DFT results

the 8-formula-unit perovskite BaZrO₃ cell containing 1 Ba in place of Zr and 1 vacant O site (stress-free P1 cell, most stable ordering found, pseudocubic frame with a ≤ b ≤ c) was studied in DFT (LDA) (remark: not checked against measurements; includes local shifts around the defects), where its average Zr polar off-centering along a equals 0.108 angstrom, its average Zr polar off-centering along b equals 0.034 angstrom and its average polar displacement of Zr along c equals 0.014 angstrom. Within DFT-PBEsol, perovskite SrZrO₃:Nb,N (1 Nb_Zr + 1 N_O per 8 f.u.) (stress-free P1 cell, most stable ordering found, pseudocubic frame with a ≤ b ≤ c) (remark: not checked against measurements; includes local shifts around the defects) is found to have an average Zr polar off-centering along a of 0.003 angstrom, an average Zr polar off-centering along b of 0.003 angstrom and an average polar displacement of Zr along c of 0.017 angstrom.